Simulation summary

When a (11-20)-oriented SmNaSe2 surface (space group R-3m) (4.2 Å film) is calculated with PET-OMat-S (machine-learned potential), the surface energy γ is 0.5 J/m^2.
When a (1 1 0)-oriented ordered Hf0.2Zr0.8C surface (space group I4/mmm) (7.0 Å film) is calculated with PET-OMat-S (machine-learned potential), the surface energy γ is 1.6 J/m^2.
We ran GGA-PBEsol on a (0001) slab of MoGe2 (molybdenum digermanide) (space group P6222) (11.2 Å film) and found that its surface energy γ is 1.6 J/m^2.
When a (1 0 0)-oriented Ag8Au3 surface (space group C2/m) (4.4 Å film) is calculated with HISS (remark: doubtful: it includes the strain energy of another functional's geometry), the surface energy γ is 1.0 J/m^2.